Formula, Symmetry, Case, Theory, Remark, ZPL (h⁺ capture at q = +1) [eV], Reorganization energy for hole capture by the q = +1 defect [eV], avg. phonon energy (h⁺ capture at q = +1) [meV], "Huang–Rhys factor S (lower bound, hole capture, q = +1)", Classical NMP hole-capture barrier (initial charge state +1) [eV], Emission bandwidth at 300 K for hole capture by a center of charge +1 [eV]
cubic ordered In0.25Al0.75As, "P-43m, #215", "iodine replacing arsenic, ordered alloy", r²SCAN with HSE06 band edges, a charge may not be stable, 1.66, 0.51, 22, 22.9, 0.64, 0.39